Computed values

Task: estimate the r²SCAN+rVV10 result for hexafluorobutadiene adsorbed on bare Ge(100), with buckled dimers (p(2×2)) (coverage 0.78 per nm², intact).
Answer: shortest interfacial C-Ge bond, adsorbate C to substrate Ge 2.03 angstrom, largest Δd(C-C) on adsorption 0.168 angstrom and largest C-F bond length change upon adsorption 0.067 angstrom